DFT results

Crystal	Space group	Case	Theory	Remark	Result
Ag2FeO4Zn	P2/m, no. 10	-	r2SCAN	-	density of states within about 0.4 eV of the Fermi energy 0.194 states/eV per atom; spin polarisation of the electronic states near the Fermi level 57.27 %; largest local magnetic moment (spin contribution) 3.351 μ_B
CaClInO2	C2/m, no. 12	(100) face, 16.2-Å-thick slab	LDA	-	IP 6.56 eV
Pd5Sn	Cmme, no. 67	(110) face, 4.5-Å-thick slab	BEEF-vdW	-	density of states within about 0.2 eV of the Fermi energy 0.983 states/eV per atom
Ag2InSr2	C2/c, no. 15	(010) face, 6.1-Å-thick slab	HSE12s	-	E_vac − E_F 2.79 eV
ordered MoAs0.25P1.75	P1, no. 1	-	PBEsol	-	atomic volume 14.7 Å3/atom
CrMo4Ta3	P4/mmm, no. 123	-	SevenNet-0 (machine-learned potential)	-	atomic volume 16.3 Å3/atom
Ni2Si4TaTi	Pmm2, no. 25	-	r2SCAN	-	atomic volume 13.3 Å3/atom
Al2Ge2O8Sr	P-3, no. 147	-	r2SCAN	-	bulk modulus K 93 GPa
Ni2MoGe3	Pmc21	-	r2SCAN	-	unit-cell parameter a 3.521 Å; length of lattice vector b 8.907 Å; lattice constant c 5.369 Å; density ρ 8.506 g/cm3; average nearest-neighbor distance ⟨d_NN⟩ 2.366 Å; shortest nearest-neighbor distance 2.329 Å
N7Ta3W4	P-6m2, no. 187	Sn-on-W substitution (site 1 of 2), with 8.33% tin	v2-sregTM	-	density of states within about 0.4 eV of the Fermi energy 0.306 states/eV per atom
ordered HfS1.25Se0.5Te0.25	Cm, no. 8	neutral Hf vacancy (next to 3 S, 1 Se and 2 Te), 24-atom simulation cell, with respect to the elemental phases	r2SCAN+rVV10	doubtful: the cell, or its vacuum, may be too small for this result	E_f 5.43 eV
CaSb2Zn2	Amm2, no. 38	-	HSE06	doubtful: it includes the strain energy of another functional's geometry	formation enthalpy -0.47 eV per atom
Mo2RhTa3	-	thin (010)-oriented layer, film thickness ~13 Å, {110}-oriented with respect to the parent cubic axes, Cr in place of the outermost Mo	r2SCAN	doubtful	E_vac − E_F 4.48 eV
AsGaRa	P3m1, no. 156	neutral As-on-Ga antisite defect, 27 atoms/cell	r2SCAN	-	mean radial shift ⟨Δr⟩ of the defect's first neighbours (negative if inward) 0.186 Å; displacement d_max of the most displaced host atom 0.275 Å
Cr4V5Zn	P4/mmm, no. 123	-	HSE06	doubtful: it includes the strain energy of another functional's geometry	formation enthalpy 0.34 eV per atom
perovskite BaO3Sn	-	Nb-on-Ba substitution, substituted fraction x = 1/8	PBEsol	-	unit-cell parameter a 4.154 Å; relative change in mean atomic volume 2.314 %
RhCo3Ni2	P3m1	-	SevenNet-l3i5 (machine-learned potential)	-	atomic volume 11.6 Å3/atom
Ge3Rh6SiSr	P-6m2, no. 187	-	PBEsol	-	density of states within about 0.4 eV of the Fermi energy 0.407 states/eV per atom
Rb2SrSn2Se4	C2/m	(010) surface, 6.3 Å film	r2SCAN+D3(BJ)-ATM	-	EA 2.61 eV
CaP4Y2Zr	P2/m, no. 10	Nb-on-Zr substitution, substituted fraction x = 1/4	MS-B86bl	doubtful: it includes the strain energy of another functional's geometry	substitutional energy 1.91 eV
Ba3Mg2Zn	P4/mmm, no. 123	(110) face, 11.6-Å-thick slab	PBEsol	-	E_vac − E_F 2.51 eV
Al3NiPt2	R3m, no. 160	Ga-on-Al substitution (site 2 of 3), with 8.33% gallium	OFR2	-	density of states within about 0.4 eV of the Fermi energy 0.506 states/eV per atom
FeIrNbNi	Pmmm, no. 47	Li-on-Ni substitution, substituted fraction x = 1/8	PBEsol	-	density of states within about 0.4 eV of the Fermi energy 0.649 states/eV per atom; spin polarisation of the electronic states near the Fermi level -40.50 %; total magnetization of the cell 12.23 μ_B; largest local magnetic moment (spin contribution) 1.789 μ_B
Br3I3Mg2Mn	P1, no. 1	-	DD-RSH-CAM	-	calculated E_g 5.43 eV
SnSi7Ge8	P-4m2	Pb substituting for Si (site 3 of 4), 1 in 14	HSE06	-	calculated widest DOS gap near the Fermi level E_F 0.673 eV; calculated energy of the lowest unoccupied state relative to the highest occupied state 0.673 eV
K2O4U	I4/mmm, no. 139	vanadium-on-U substitution, substituted fraction x = 1/5	PBEsol	-	unit-cell parameter a 4.386 Å; lattice constant c 12.81 Å; relative change in mean atomic volume 0.319 %
As2CuY2	-	thin (11-20)-oriented layer, slab thickness of about 8 Å, surface indexed in the ordered cell	r2SCAN	-	density of states within about 0.2 eV of the Fermi energy 0.485 states/eV per atom
TiMo2Si6	C222	-	PBEsol	-	atomic volume 13.4 Å3/atom
LaHf2Ir2	I4/mmm	(100) surface, 4.5 Å film	vdW-DF	doubtful: it includes the strain energy of another functional's geometry	surface formation energy 1.68 J/m^2
Al3Sr2Zn	Cm, no. 8	Ca-on-Sr substitution (site 2 of 2), substituted fraction x = 1/8	r2SCAN	-	substitutional energy -0.07 eV
NbPdSi	P-62m, no. 189	(10-10) face, 14.8-Å-thick slab	r2SCAN+rVV10	-	E_vac − E_F 4.47 eV
CGe3Si2	P3m1, no. 156	(11-20) face, 3.7-Å-thick slab	HSE06	-	EA 4.13 eV